Within GFN1-xTB (tight binding), GeSi5N8 (space group Pm, no. 6) ((001) biaxial strain, ε∥ = +2.25%, ε⊥ = 0) is found to have a strain energy per atom of 14.90 meV/atom and an average of the two in-plane principal stresses (tension taken as positive) of 8.784 GPa.
Na3LiS4 (space group P-3m1, no. 164) (biaxial ε∥ = -1.2%, (0001) plane) was studied in DFT (PBEsol), where its strain energy per atom equals 1.654 meV/atom and its average of the two in-plane principal stresses (tension taken as positive) equals -1.040 GPa.
Li2Cr3TeO8 (space group R-3m, no. 166) (biaxial ε∥ = +2.25%, (10-10) plane) was studied in PET-OMat-S (machine-learned potential), where its strain energy per atom equals 7.999 meV/atom and its average of the two in-plane principal stresses (tension taken as positive) equals 4.933 GPa.
In2GaAlN4 (space group P3m1, no. 156) (biaxial ε∥ = +0.8%, (0001) plane) was studied in GFN1-xTB (tight binding), where its strain energy per atom equals 0.730 meV/atom and its average of the two in-plane principal stresses (tension taken as positive) equals 1.223 GPa.